Simulation summary

AgCaYF6 (space group P3) | DFT-PBEsol | elastic stiffness constant C33 160.6 GPa | elastic stiffness constant C44 40.17 GPa | Poisson's ratio (Hill) 0.324 | isotropic aggregate VP 5.236 km/s | speed of sound (shear waves, polycrystal) 2.674 km/s | θD from elastic constants 384.8 K
CdB2PbO6 (space group R-3) | revPBE0 | elastic stiffness constant C33 141.5 GPa | elastic stiffness constant C44 40.47 GPa | Poisson's ratio (Hill) 0.322 | isotropic aggregate VP 5.538 km/s | speed of sound (shear waves, polycrystal) 2.837 km/s | θD from elastic constants 419.6 K
Lu2Ru3Pt (space group R-3m) | DFT-PBEsol | elastic stiffness constant C33 319.6 GPa | elastic stiffness constant C44 87.84 GPa | Poisson's ratio (Hill) 0.332 | isotropic aggregate VP 4.628 km/s | speed of sound (shear waves, polycrystal) 2.322 km/s | θD from elastic constants 302.0 K
MoAl5 (space group P-62m) | DFT-PBEsol | elastic stiffness constant C33 180.1 GPa | elastic stiffness constant C44 40.62 GPa | unscreened plasma energy averaged over polarisation directions 4.130 eV | in-plane Drude plasma frequency 3.714 eV | Drude plasma frequency for light polarized along c 4.858 eV | product of resistivity and electron mean free path, averaged over directions 12.89 10⁻¹⁶ Ω m²
rhombohedral V3C2 (space group R-3c) | hybrid DFT (HSE06) | elastic stiffness constant C33 517.3 GPa | elastic stiffness constant C44 143.7 GPa | Poisson's ratio (Hill) 0.305 | isotropic aggregate VP 8.910 km/s | speed of sound (shear waves, polycrystal) 4.718 km/s | θD from elastic constants 730.6 K
tetragonal ZrNbSi2Sb2 (space group P4mm) | DFT-PBEsol | elastic stiffness constant C33 242.3 GPa | elastic stiffness constant C44 113.3 GPa | Poisson's ratio (Hill) 0.200 | isotropic aggregate VP 6.071 km/s | speed of sound (shear waves, polycrystal) 3.717 km/s | θD from elastic constants 459.4 K
tetragonal Ti3W2V (space group P4/mmm) | hybrid DFT (HSE06) (remark: not the ground state; doubtful: it relaxed to a cell whose proportions differ from the given one's by over 8%) | elastic stiffness constant C33 302.9 GPa | elastic stiffness constant C44 17.36 GPa | Poisson's ratio (Hill) 0.394 | isotropic aggregate VP 4.897 km/s | speed of sound (shear waves, polycrystal) 2.046 km/s | θD from elastic constants 275.2 K
tetragonal NaZn2GaO4 (space group I-42m) | PBEsol+U | elastic stiffness constant C33 113.4 GPa | elastic stiffness constant C44 63.40 GPa | frequency of the highest optical mode at Γ in the computed cell 635.2 cm-1 | Poisson's ratio (Hill) 0.360 | isotropic aggregate VP 5.791 km/s | speed of sound (shear waves, polycrystal) 2.709 km/s
trigonal Sr3Hg2Mg2P4 (space group P-3m1) | hybrid DFT (HSE06) | elastic stiffness constant C33 77.57 GPa | elastic stiffness constant C44 29.60 GPa | Poisson's ratio (Hill) 0.257 | isotropic aggregate VP 4.242 km/s | speed of sound (shear waves, polycrystal) 2.427 km/s | θD from elastic constants 275.8 K
trigonal YTlSnI6 (space group P312) | BLYP | elastic stiffness constant C33 10.91 GPa | elastic stiffness constant C44 3.64 GPa | Poisson's ratio (Hill) 0.334 | isotropic aggregate VP 1.920 km/s | speed of sound (shear waves, polycrystal) 0.958 km/s | θD from elastic constants 85.88 K
trigonal CaTlO6Cl (space group P312) | DFT-PBEsol | elastic stiffness constant C33 109.0 GPa | elastic stiffness constant C44 25.60 GPa | Poisson's ratio (Hill) 0.340 | isotropic aggregate VP 4.985 km/s | speed of sound (shear waves, polycrystal) 2.456 km/s | θD from elastic constants 352.7 K
rhombohedral In3Al5P6Sb2 (space group R3m) | DFT-PBEsol | elastic stiffness constant C33 132.3 GPa | elastic stiffness constant C44 26.99 GPa | Poisson's ratio (Hill) 0.300 | empirical Vickers hardness estimate 4.654 GPa | isotropic aggregate VP 5.262 km/s | speed of sound (shear waves, polycrystal) 2.812 km/s